| Compound | Symmetry | System | observed | Theory | Remark | Result |
|---|---|---|---|---|---|---|
| Ga1 Mg2 Ti1 | P4/mmm, tetragonal | Ga_Mg[0] center, 32-atom supercell | - | r2SCAN+rVV10 | - | DOS near EF (about ±0.4 eV) 0.495 states/eV per atom |
| O4 Pd1 Ru1(100) | Cmmm, orthorhombic | film thickness 9.5 Å | - | r2SCAN+rVV10 | - | DOS near EF (about ±0.2 eV) 0.635 states/eV per atom |
| Al1 Pt4 Sc2 Si3 | P4̄m2, tetragonal | In_Si center (8-fold site), 1 of 12 replaced | - | DFT-HSE06 | - | DOS near EF (about ±0.4 eV) 0.404 states/eV per atom |
| Mo6 Nb1 V2 W3 | Cmmm, orthorhombic | - | - | DFT-r2SCAN | - | DOS near EF (about ±0.4 eV) 0.528 states/eV per atom |
| Fe4CoPd2Ni | P4/mmm | neutral H interstitial, 32-atom cell | - | PBEsol+DMFT | - | largest long-lived d-shell local moment in the paramagnetic state 2.378 μB; maximum equal-time d-shell moment 2.672 μB |
| Br1 Mo3 S3 | R3̄, rhombohedral | - | - | r2SCAN+D3(BJ) | - | DOS near EF (about ±0.4 eV) 0.520 states/eV per atom |
| Cl2 Cs2 F4 Pt1(100) | I4/mmm, tetragonal | film thickness 3.5 Å | - | DFT-HSE06 | - | EA 3.6 eV |
| Co3 Cu1 Mg1 Y1 | R3m, rhombohedral | - | - | DFT (LDA) | doubtful: it includes the strain energy of another functional's geometry | formation energy -0.1 eV per atom |
| C2 Hf1 Si1 | P4̄m2, tetragonal | Liᵢ[0] center, 32-atom supercell | - | TPSS | - | calculated energy of the lowest unoccupied state relative to the highest occupied state 0.000 eV |
| Co3 Ru3 Ta2 | P4̄m2, tetragonal | Pt_Co center (next to 4 Co, 4 Ru and 4 Ta), 1 of 12 replaced | - | HSE12s | - | DOS near EF (about ±0.4 eV) 0.580 states/eV per atom |
| RhCo2 | P4/nmm | (101) surface, 10.0 Å film | - | DFT-PBEsol | - | net spin moment 1.2 μB/atom |
| Z phase (NbCrN) | - | (110) surface, film thickness 8.5 Å | - | mBEEF | doubtful: it includes the strain energy of another functional's geometry | surface energy γ 2.0 J/m2 |
| Mg2 N2 Zn1(100) | I4/mmm, tetragonal | film thickness 6.3 Å | - | DFT (LDA) | doubtful: it includes the strain energy of another functional's geometry | surface energy γ 1.7 J/m2 |
| Al1 Bi1 O3 | - | film, in (100) orientation,, thickness ≈ 8 Å, indices referred to the ordered cell, Sc substituted for the outermost Bi | - | DFT-HSE06 | - | calculated energy band gap 3.8 eV |
| Ti2AlC | R-3m | neutral N interstitial, 28-atom cell | - | DFT (LDA) | - | DOS near EF (about ±0.4 eV) 0.485 states/eV per atom |
| Ba2 O7 Si2 Zn1 | C2/c, monoclinic | - | - | DFT-HSE06 | - | formation energy -2.9 eV per atom |
| Cd2HgZn2S5 | Cm | - | - | DFT-HSE06 | - | calculated energy band gap 2.0 eV |
| Cd1 F6 K2 Na1(100) | I4/m, tetragonal | film thickness 12.0 Å | - | PET-MAD-S 1.6 (machine-learned potential) | - | surface energy γ 0.5 J/m2 |
| Ca2 In1 Pd1 | P4/mmm, tetragonal | Ca_Pd[0] center, 32-atom supercell | - | DFT-r2SCAN | - | mean outward relaxation of the nearest neighbours around the defect 0.216 Å; maximum host-atom displacement Δr_max 0.217 Å |
| Al4 La1 Sc5(101) | P4/mmm, tetragonal | film thickness 13.2 Å | - | HISS | - | vacuum work function 3.6 eV |
| ilmenite-type LiNbO3 | R-3 | Pd substituting for Li, 1 in 8 | undoped LiNbO3 (R3c): band gap = 4.0 eV (approximate) | mBEEF | - | calculated largest energy gap near the Fermi level 1.094 eV; calculated energy of the lowest unoccupied state relative to the highest occupied state 0.000 eV |
| Al4 As4 In1 Sb1(112̄0) | R3m, rhombohedral | film thickness 6.2 Å | - | DFT (LDA) | - | ionisation energy 5.2 eV |
| Au2 Rh1 Sc1 | I4/mmm, tetragonal | Hf_Sc center, 1 of 9 replaced | - | DFT-r2SCAN | - | a-axis length 3.915 Å; c 8.682 Å; mean distance between the dopant and its 12 nearest neighbours 2.863 Å; change in average atomic volume -0.014 % |
| Mg4FePt5Pd4 | Cc | far pair | - | HISS | - | DOS near EF (about ±0.4 eV) 0.296 states/eV per atom; spin polarisation of the electronic states near the Fermi level -6.58 %; M_tot per cell 7.977 μB; maximum atom-resolved spin moment 3.616 μB |
| Ag2 Cu2 S4 Ti1 | I4̄2m, tetragonal | Sb_S center, 1 of 16 replaced | - | r2SCAN+D3(BJ)-ATM | doubtful | M_tot per cell 0.333 μB; maximum atom-resolved spin moment 0.056 μB |
| CaScSe2 | P4/mmm | Na substituting for Ca, 1 in 8 | - | DFT-PBEsol | - | DOS near EF (about ±0.4 eV) 0.386 states/eV per atom |
| O2 Zr3 | R3̄c, rhombohedral | - | - | MACE-MPA-0 (machine-learned potential) | - | bulk modulus B 187 GPa |
| La4Zn2O | I4/mmm | (001) surface, 14.6 Å film | - | GAM | - | vacuum work function 2.2 eV |
| Sr6N2OF3 | C2/m | (010) surface, 5.6 Å film | - | DFT-r2SCAN | doubtful: the average over energy may be far from the value at the Fermi level itself, and can even change the other way | DOS near EF (about ±0.2 eV) 0.269 states/eV per atom |
| ZrSe2I2 | C2/m | sheet, 1 layer | - | r2SCAN+D3(BJ) | - | cleavage energy Ecl 0.2 J/m2 |
| SrAgIn2 | Cmcm | neutral In-on-Ag antisite, 32-atom cell, from the pure elements | - | DFT-r2SCAN | - | formation energy -0.1 eV |
| Ta2Ru5Rh | Amm2 | - | - | DFT-HSE06 | - | DOS near EF (about ±0.4 eV) 0.717 states/eV per atom; energy relative to the composition-weighted average of TaRh₃ and TaRu₃ in their P63/mmc forms -13.22 meV per atom |